{"formula": "Sn₂(PO₄)F", "sg": "P-1", "case": "no spin", "xc": "r²SCAN+rVV10", "volume [Å^3/atom]": 15.9}
{"formula": "LaMo₄Sb₁₂", "sg": "Im-3", "xc": "r²SCAN", "volume [Å^3/atom]": 26.8}